Q: What does ωB97M-V/SMD//B3LYP-D4 with no outer waters give for ScF₅(H₂O)²⁻ (aq) (octahedral, singlet)?
A: The IAO net charge q(Sc) is 1.40 e, the mean IAO partial charge on the F ligands is -0.70 e, the IAO charge on the water ligand is 0.12 e and the IAO charge on the most positive H is 0.426 e.